Calculated properties

At the GGA-PBE level, Re3MoS3Se2Te3 [Cm, no. 8] (remark: doubtful: it includes the strain energy of another functional's geometry) shows a ΔH_mix relative to Mo4S3Se2Te3 (Cm) and Re4S3Se2Te3 (Cm) of 8.367 meV per atom.
According to GGA-PBE, ReMo3S3Se2Te3 [Cm, no. 8] (remark: doubtful: it includes the strain energy of another functional's geometry) has a ΔH_mix relative to Mo4S3Se2Te3 (Cm) and Re4S3Se2Te3 (Cm) of 9.264 meV per atom.